First-principles data

HSE predicts that the (110) Ag1 Al3 Cu1 surface (space group I4mm) (11.9-Å-thick slab) has a workfunction of 4.31 eV.
r2SCAN+D3(BJ) predicts that Br1 Cl2 Nb1 O1 (space group C2) has a lattice parameter a of 12.71 angstrom, a lattice constant b of 3.888 angstrom and a cell parameter along the c axis of 10.99 angstrom.
HSE predicts that neutral Al_Ge in Al2 Co2 Ge1 (space group P-3m1) (30-atom simulation cell) has a density of electronic states g(E) within roughly 0.4 eV on either side of the Fermi level of 0.468 states/eV per atom.
SevenNet-0 (machine-learned potential) predicts that C7 Ge1 Si7 W1 (space group Cm) (widely separated impurity pair) (remark: doubtful: the cells may differ in a second way, such as a distortion that only some of them made, so their differences needn't come from the stated change) has a binding energy E_b of the defect pair (negative for attraction) of -0.410 eV.
PET-OMAD-S (machine-learned potential) gives the (11-20) Al2 C2 V3 W1 surface (space group P3m1) (5.8-Å-thick slab) a surface formation energy of 2.97 J m-2.
BEEF-vdW gives Y_Hf in C4 Hf3 V1 (space group Pm-3m) (substituted fraction x = 1/12) (remark: doubtful: it includes the strain energy of another functional's geometry) a substitutional energy of 2.03 eV.
GGA-PBEsol gives the (010) Co2 Cu1 Pt2 surface (space group Imm2) (3.6-Å-thick slab) a net spin moment of 0.91 μB/atom.
r2SCAN+rVV10 predicts that the (010) F4 Ni1 Sr1 surface (space group Cmc21) (14.3-Å-thick slab) (remark: not the ground state) has a largest single-site spin moment (m_max) of 1.760 μ_B.
HSE predicts that the (110) surface of FePt4Pd4 (space group I4/mmm) (17.4 Å film) has a density of electronic states g(E) within roughly 0.2 eV on either side of the Fermi level of 0.446 states/eV per atom, a spin polarization near the Fermi level of -40.08 % and a largest single-site spin moment (m_max) of 3.823 μ_B.
GGA-PBEsol predicts that HfMnAu4 (space group P4/mmm) has a lattice parameter a of 3.456 angstrom, a cell parameter along the c axis of 8.607 angstrom, a theoretical density of 16.50 g cm⁻³, a mean NN distance of 2.803 angstrom and a shortest interatomic distance of 2.750 angstrom.
GGA-PBEsol predicts that Au1 Cu4 (space group I4/m) has a second-order elastic constant C33 of 201.6 GPa, a second-order elastic constant C44 of 75.83 GPa, a ν_VRH of 0.370, a polycrystalline P-wave velocity of 4.431 km/s, an aggregate shear-wave velocity V_S of 2.014 km/s and a Debye temperature (elastic) of 290.9 K.
EAM (force field) predicts that Co1 Ni5 (space group Cmmm) has a modulus of rigidity (Hill average) of 69.36 GPa, a Young's modulus (Voigt–Reuss–Hill average) of 180.6 GPa, a ν_VRH of 0.302, a polycrystalline P-wave velocity of 5.350 km/s, an aggregate shear-wave velocity V_S of 2.848 km/s and a Debye temperature (elastic) of 420.9 K.
GGA-PBEsol predicts that the (110) surface of IrCuAl2 (space group Cmme) (6.4 Å film) has a surface formation energy of 1.83 J m-2.
HSE gives the (11-20) surface of Ba2CaBiO6 (space group R-3) (6.1 Å film) (remark: doubtful: it includes the strain energy of another functional's geometry) a surface formation energy of 0.76 J m-2.
rMS-RPBEl predicts that Au_Pd in B2 ScPd (substituted fraction x = 1/16) has a density of electronic states g(E) within roughly 0.4 eV on either side of the Fermi level of 0.635 states/eV per atom.
PET-OMat-S (machine-learned potential) predicts that Ag1 Ba1 Mg2 Si1 (space group I4mm) has a lowest zone-centre optic mode frequency (negative when imaginary) of 85.80 1/cm.
N12 gives PdPtNi2SiGe (space group P21/m) a computed electronic band gap of 0.00 eV.
HLE16 gives the (11-20) Ge1 Pb4 Te5 surface (space group R-3m) (6.7-Å-thick slab) an EA of 4.92 eV.
B1WC predicts that InGa3As2Sb2 (space group P-4m2) has a computed electronic band gap of 0.41 eV.
DD-RSH-CAM gives Br1 Cu1 Hg1 Se1 (space group Pmma) a computed widest band gap in the vicinity of the Fermi level of 2.354 eV and a computed electronic gap between occupied and empty levels of 2.354 eV.
r²SCAN gives neutral Sn_Zn in Ga2 O6 Sn1 Zn1 (space group P-3m1) (pure-element reservoirs, 40-atom supercell) (remark: doubtful: two programs disagree under PBEsol) a formation energy of 0.12 eV.
GGA-PBEsol predicts that the (11-20) surface of CsTiO6I (space group P312) (5.2 Å film) has a surface formation energy of 0.51 J m-2.
GGA-PBEsol predicts that the (311) cuprite red copper oxide surface (5.1-Å-thick slab) has an EA of 4.56 eV. Measurements on Cu2O (cuprite, Pn-3m) find an electron affinity of 3.3 eV (approximate).
mTASK predicts that Be1 S1 Te1 Zn1 (space group Cm) (remark: doubtful) has a hole conductivity effective mass (directional harmonic mean) of 0.359 m0.